We ran r2SCAN+rVV10 on the etch step CF3I(g) → CF2 (on 1 N) + F (on 1 Si) + I (on 1 Si) (CF3I breaking its C-I bond) on bare β-Si3N4(0001) (1.50 nm² cell) (remark: the surface is metastable, as it has a lower form) and found that its scissile I–C bond length in the transition structure is 2.87 Å.